transition-state theory on ωB97M-V//r2SCAN+rVV10 run on amorphous SiO2 surface with an OH density of 4.1 nm⁻², reaction [C2H3O2]* + TiCl4 → Cl* + [C2H3O2]TiCl3 at a full inhibitor layer of acetic acid (bound by AcOH + OH* → C2H3O2* + H2O; 3.4 per nm²), A = 1.45 nm², P = 10 Pa (remark: not checked against measurements; an unconfirmed saddle; one patch of a glass that a learned potential made; the slab has a lower form; with estimated vibrations) finished: decadic logarithm of the rate coefficient in s⁻¹ for reaction out of the adsorbed state at 250 °C = -0.1